Ru3Pd3Al5Ga [Cmm2]; GGA-PBEsol; theoretical band gap: 0.00 eV
Na4CuI5 [R-3m]; GGA-PBEsol; theoretical band gap: 1.86 eV
ZnPd2In [Fm-3m]; HSE; theoretical band gap: 0.00 eV
C8H24N6NiO4 [P-1]; HSE; theoretical band gap: 3.64 eV
VAlO3 [P6_3/mmc], parallel spin alignment; mBEEF; theoretical band gap: 0.44 eV
Ta2Pd2AlIn [P-4m2]; r2SCAN+rVV10; theoretical band gap: 0.49 eV
InSc3O6 [Cm]; DFT-LDA; theoretical band gap: 3.43 eV
HfZrCu2Ga2 [P-6m2], uniaxial strain ε = +1% along [0001]; GGA-PBEsol; theoretical band gap: 0.00 eV
PdPbS4 [P2/m], cell parameters taken from PdSnS4; optPBE-vdW; theoretical band gap: 0.00 eV
TiRu6Al5 [Cmmm]; r²SCAN; theoretical band gap: 0.00 eV
In5N2As2Sb [R3m], +2% uniaxial strain along [0001]; HSE; theoretical band gap: 0.00 eV
Sc2Pt8P [P4/mmm], at 3 GPa; GGA-PBEsol; theoretical band gap: 0.00 eV
Cs4CdZnGe2 [C2/m], +3% biaxial strain in the (001) plane, other dimensions held; HSE; theoretical band gap: 0.73 eV
TiTa7 [P4/mmm], uniaxial strain ε = +2% along [001]; MS-PBEl; theoretical band gap: 0.00 eV
Pb3Se4 [Pbam]; B3PW91; theoretical band gap: 0.48 eV
Zr5Rh4Co [P4/mmm]; WC; theoretical band gap: 0.00 eV